{"compound": "TaW₂S₅Se", "space_group": "Cm", "method": "r2SCAN+D3(BJ)", "formation energy from the elements [eV per atom]": -1.02}
{"compound": "Ag₂SiSeTe₂", "space_group": "Cmc2₁", "method": "MACE-MPA-0 (machine-learned potential)", "formation energy from the elements [eV per atom]": -0.15}
{"compound": "Zr2N2S", "space_group": "P-3m1", "method": "WC", "remark": "doubtful: it includes the strain energy of another functional's geometry", "formation energy from the elements [eV per atom]": -2.03}
{"compound": "InAlS₃", "space_group": "Cmc2₁", "method": "r2SCAN+D3(BJ)-ATM", "formation energy from the elements [eV per atom]": -1.08}
{"compound": "Zr₄NbN₄", "space_group": "I4/m", "method": "r2SCAN+D3(BJ)+SOC", "remark": "doubtful: it includes the strain energy of another functional's geometry", "formation energy from the elements [eV per atom]": -1.75}
{"compound": "LuPd₂Au₂", "space_group": "C2/m", "method": "r2SCAN+SOC", "remark": "doubtful: it includes the strain energy of another functional's geometry", "formation energy from the elements [eV per atom]": -0.70}
{"compound": "Bi₇SbS₁₂", "space_group": "Pm", "method": "r2SCAN+D3(BJ)", "formation energy from the elements [eV per atom]": -0.49}
{"compound": "Pb₃SnSe₄", "space_group": "Cmmm", "method": "DFT-LDA", "formation energy from the elements [eV per atom]": -0.48}